[r2SCAN+SOC] CdSiP2 [I-42d], Sb substituting for Cd, 1 in 8 (remark: doubtful): energy of substitution = 2.83 eV
[GGA-PBEsol] Ti4AuZnC2 [P-6m2], Sn substituting for Zn, 1 in 4: energy of substitution = -1.45 eV
[DFT-LDA] HgGa4Sb4Se [R3m], Al substituting for Ga (site 4 of 4), 1 in 16 (remark: doubtful: it includes the strain energy of another functional's geometry): energy of substitution = -0.07 eV
[PET-OMat-S (machine-learned potential)] Al6C3N2 [R-3m], Mn substituting for Al (next to 1 C and 3 N), 1 in 24: energy of substitution = 2.30 eV
[r²SCAN] anatase (TiO2), substitutional gadolinium impurity at the titanium site, 1 out of 10: energy of substitution = 2.80 eV
[GGA-PBEsol] HfMnIr2Co2Al2 [P-4m2], In substituting for Al (8-fold site), 1 in 8: energy of substitution = 1.88 eV
[optB88-vdW] SnGe5SeTe5 [P1, #1], substitutional copper impurity at the tin site, 1 out of 4 (remark: doubtful: it includes the strain energy of another functional's geometry): energy of substitution = 0.98 eV
[PET-OMat-S (machine-learned potential)] ThRhSb [F-43m], Se substituting for Sb, 1 in 8: energy of substitution = -0.12 eV
[r²SCAN] In4AsSb3 [P-1], S substituting for As, 1 in 4: energy of substitution = -1.07 eV
[GGA-PBEsol] A15 V3Au, substitutional rhodium impurity at the vanadium site, 1 out of 24: energy of substitution = -0.58 eV
[DFT-LDA] LiCdBO3 [P-6, #174], substitutional antimony impurity at the cadmium site, 1 out of 6 (remark: doubtful: it includes the strain energy of another functional's geometry): energy of substitution = 2.31 eV
[PET-MAD-S 1.6 (machine-learned potential)] Zr2GaSb3 [P-4m2, #115], substitutional tin impurity at the gallium site, 1 out of 4: energy of substitution = 0.39 eV
[SevenNet-0 (machine-learned potential)] Ca4PBr5 [C2/m], Ge substituting for P, 1 in 4: energy of substitution = 2.11 eV
[MACE-MPA-0 (machine-learned potential)] In2B5N7 [Cm, #8], substitutional gallium impurity at the boron site (site 4 of 5), 1 out of 15: energy of substitution = 1.25 eV
[rev-vdW-DF2] InGa3P3As [R3m, #160], substitutional antimony impurity at the arsenic site, 1 out of 4 (remark: doubtful: it includes the strain energy of another functional's geometry): energy of substitution = 0.98 eV
[r2SCAN+D3(BJ)-ATM+SOC] CsCl-type YIn, substitutional hafnium impurity at the yttrium site, 1 out of 16: energy of substitution = 1.45 eV
[r²SCAN] Fe11Si5 [Pm-3m], Ni substituting for Fe (next to 3 Fe and 5 Si), 1 in 22 (remark: doubtful: it includes the strain energy of another functional's geometry): energy of substitution = -0.73 eV
[PET-OMat-S (machine-learned potential)] Al3PSb2 [P3m1, #156], substitutional silicon impurity at the phosphorus site (site 2 of 2), 1 out of 8: energy of substitution = 1.38 eV
[GGA-PBEsol] Sc2WRh9 [P4/mmm], Cd substituting for Sc, 1 in 8: energy of substitution = 2.63 eV
[PET-OMAD-S (machine-learned potential)] Cd5HgSe3Te3 [P3m1, #156], substitutional sulfur impurity at the selenium site (site 1 of 3), 1 out of 9: energy of substitution = -0.02 eV
[r²SCAN] HfPdSi [Pnma, #62], substitutional bismuth impurity at the silicon site, 1 out of 8: energy of substitution = 2.54 eV
[HSE] BaBi2Al2O7 [R32, #155], substitutional germanium impurity at the bismuth site, 1 out of 8: energy of substitution = -0.36 eV
[vdW-DF3-opt1] Rb2CaZnF6 [Fm-3m, #225], substitutional bromine impurity at the fluorine site, 1 out of 24: energy of substitution = 3.41 eV
[GGA-PBEsol] Ca6SeTe5 [C2/m, #12], substitutional bismuth impurity at the tellurium site (site 1 of 3), 1 out of 20: energy of substitution = 2.66 eV
[GGA-PBEsol] Co21B6Sn2 [Fm-3m, #225], substitutional manganese impurity at the cobalt site (12-fold site), 1 out of 21: energy of substitution = 0.00 eV
[optPBE-vdW] LaAl3Ge2 [P63/mmc, #194], substitutional cadmium impurity at the aluminum site (7-fold site), 1 out of 18 (remark: doubtful: it includes the strain energy of another functional's geometry): energy of substitution = 0.45 eV
[SOGGA] Cu2CdGeSe4 [Pc], Ag substituting for Cd, 1 in 4 (remark: doubtful: it includes the strain energy of another functional's geometry): energy of substitution = 0.90 eV
[GGA-PBEsol] LaMo6Se8 [R-3, #148], substitutional phosphorus impurity at the selenium site (4-fold site), 1 out of 16: energy of substitution = 0.80 eV
[r2SCAN+SOC] MgTiCu4In2 [P4/mmm], Sc substituting for Ti, 1 in 4: energy of substitution = -0.65 eV
[r²SCAN] HgZnTe2 [P2], Li substituting for Zn (site 2 of 2), 1 in 6: energy of substitution = -0.22 eV
[optB86b-vdW] scheelite-type CaMoO4 [I41/a], Sc substituting for Ca, 1 in 8 (remark: doubtful: it includes the strain energy of another functional's geometry): energy of substitution = 0.70 eV
[r2SCAN+D3(BJ)-ATM] Sc3InN4 [Cmmm, #65], substitutional zirconium impurity at the scandium site (site 3 of 3), 1 out of 12: energy of substitution = 0.42 eV